| compound | symmetry | system | method | remark | lowest stable charge state [e] |
|---|---|---|---|---|---|
| alpha-aluminium fluoride | No. 167 | selenium on the fluorine site | HSE06 hybrid DFT | not checked against measurements | -1 |